Computed values

Cu(111) (clean surface), ordered monolayer of the alcohol C18H38O (R-OH → RO* + ½ H2, R = octadecyl), 3.64 molecules per nm², 1 per cell by r²SCAN+rVV10 on rev-vdW-DF2 geometries (remark: not checked against measurements) -> reaction energy per molecule (from the uncoated surface and the gas, negative if favourable) -1.88 eV, work function of the uncoated surface 4.95 eV
bare α-Al2O3(0001), ordered monolayer of the amine C10H6F17N (R-NH2 → RNH2*, R = 1H,1H,2H,2H-perfluorodecyl), 3.41 molecules per nm², 2 per cell by BEEF-vdW on rev-vdW-DF2 geometries (remark: not checked against measurements) -> reaction energy per molecule (from the uncoated surface and the gas, negative if favourable) -2.14 eV
Mo(110) (clean surface), ordered monolayer of the phosphonic acid C10H6F17O3P (R-PO(OH)2 → RPO3H* + ½ H2, R = 1H,1H,2H,2H-perfluorodecyl), 2.86 molecules per nm², 1 per cell by r²SCAN+rVV10 on rev-vdW-DF2 geometries (remark: not checked against measurements) -> reaction energy per molecule (from the uncoated surface and the gas, negative if favourable) -3.71 eV, work function of the uncoated surface 4.76 eV
(-111) face of bare monoclinic HfO2, ordered monolayer of the phosphonic acid C8H19O3P (R-PO(OH)2 → RPO3H* + H*, R = octyl, H* on a surface anion), 2.29 molecules per nm², 1 per cell by rev-vdW-DF2 (remark: not checked against measurements; protons moved, so the layer isn't quite the equation's product) -> reaction energy per molecule (from the uncoated surface and the gas, negative if favourable) -4.08 eV, reaction energy per area (from the uncoated surface and the gas, negative if favourable) -9.4 eV/nm²